DFT results

r2SCAN+rVV10 gives the band of the symmetric C-H stretch of CH3 bonded to C (one mode per cell) at the reacting site after the step OH* + EtSH → SEt* + H2O on (-111) facet of monoclinic HfO2 hydroxylated to 2.3 terminal and 2.3 bridging OH sites per nm² (computational cell 1.3 nm² in area) (remark: such values missed their lab check in r2SCAN+rVV10; the product may have lower forms) a ν̃_harm of 3008 1/cm, a Morse-corrected vibrational frequency of 2879 1/cm and a harmonic frequency of the deuterated isotopologue (D replacing H) of 2160 1/cm. HSE06 on r2SCAN geometries predicts that an O atom (bonded to 1 In and 3 Zn; to 1 In and 2 Zn without the defect; 2.73 Å from the defect) at interstitial H (charge -1; as H on metal; nearest metals In at 1.8 Å, Ga at 2.7 Å, Ga at 2.7 Å, Zn at 2.8 Å and Zn at 2.9 Å) in amorphous phase of In-Ga-Zn-O with 1:3:2 cation stoichiometry (remark: such values missed their lab check; a learned potential made the glass; usually not the lowest form at this charge) has a NQCC C_Q for ¹⁷O of -2.65 MHz. PBEsol predicts that the perovskite phase of LaScO3 (pseudomorphic (001) layer, in-plane strain εxx = εyy = +1%, P21/m, pseudocubic axes b ≥ a, one domain, constant-strain conditions at 0 K) (remark: not checked against measurements) has a secant permittivity along the film normal between ±1 MV/cm of 30.4, an electric-field-induced polarisation normal to the film plane at 1 MV/cm of 2.60 μC/cm² and a stored energy density at an out-of-plane field of 1 MV/cm of 1.31 J/cm³. r2SCAN gives interstitial H near the interface of amorphous HfO2 on amorphous In2O3 (3.0 Å into the amorphous HfO2 from interface 2, bonded to 1 O at charge +1, bonded to 3 Hf at charge -1) (remark: one site in one model; shallow levels aren't counted) a q for E_VBM ≤ EF ≤ E_CBM in a-In2O3 of 1 e.